tetragonal Y₂Ag₃ [I4/mmm, tetragonal] / r²SCAN / reflectance at a wavelength of 450 nm 40 % / reflectance at a wavelength of 550 nm 45 % / reflectance at a wavelength of 633 nm 52 % / reflectance at a wavelength of 650 nm 53 %
tetragonal Y₅Bi₄Te [I4/m, tetragonal] / r2SCAN+rVV10 / reflectance at a wavelength of 450 nm 39 % / reflectance at a wavelength of 550 nm 40 % / reflectance at a wavelength of 633 nm 39 % / reflectance at a wavelength of 650 nm 39 %
CaCo2Ga2B [P4/mmm] / r²SCAN / reflectance at a wavelength of 450 nm 39 % / reflectance at a wavelength of 550 nm 36 % / reflectance at a wavelength of 633 nm 42 % / reflectance at a wavelength of 650 nm 43 %
orthorhombic CaHfCu₁₀ [Pmmm, orthorhombic] / r²SCAN / reflectance at a wavelength of 450 nm 53 % / reflectance at a wavelength of 550 nm 61 % / reflectance at a wavelength of 633 nm 67 % / reflectance at a wavelength of 650 nm 68 %
orthorhombic TaAl [Cmcm, orthorhombic] / r²SCAN / reflectance at a wavelength of 450 nm 47 % / reflectance at a wavelength of 550 nm 53 % / reflectance at a wavelength of 633 nm 56 % / reflectance at a wavelength of 650 nm 56 %
monoclinic Ba₂Sn₂S₅ [C2/m, monoclinic] / r2SCAN+rVV10 / reflectance at a wavelength of 450 nm 22 % / reflectance at a wavelength of 550 nm 41 % / reflectance at a wavelength of 633 nm 45 % / reflectance at a wavelength of 650 nm 45 %
orthorhombic Y₂Zn₅Ga₃ [Ibam, orthorhombic] / r²SCAN / reflectance at a wavelength of 450 nm 53 % / reflectance at a wavelength of 550 nm 53 % / reflectance at a wavelength of 633 nm 53 % / reflectance at a wavelength of 650 nm 54 %
Y2Pt3Ge [R-3m] / r²SCAN / reflectance at a wavelength of 450 nm 51 % / reflectance at a wavelength of 550 nm 55 % / reflectance at a wavelength of 633 nm 59 % / reflectance at a wavelength of 650 nm 60 %
tetragonal Mg₄Rh₅Zn [P4/mmm, tetragonal] / r²SCAN / reflectance at a wavelength of 450 nm 50 % / reflectance at a wavelength of 550 nm 50 % / reflectance at a wavelength of 633 nm 53 % / reflectance at a wavelength of 650 nm 56 %
Sc2TaRh3 [Cmmm] / r²SCAN / reflectance at a wavelength of 450 nm 37 % / reflectance at a wavelength of 550 nm 40 % / reflectance at a wavelength of 633 nm 50 % / reflectance at a wavelength of 650 nm 52 %
orthorhombic Ta₅Nb₆W [Immm, orthorhombic] / r²SCAN / reflectance at a wavelength of 450 nm 50 % / reflectance at a wavelength of 550 nm 48 % / reflectance at a wavelength of 633 nm 50 % / reflectance at a wavelength of 650 nm 51 %
tetragonal V₂WMo [P4/mmm, tetragonal] / r²SCAN / reflectance at a wavelength of 450 nm 57 % / reflectance at a wavelength of 550 nm 58 % / reflectance at a wavelength of 633 nm 58 % / reflectance at a wavelength of 650 nm 58 %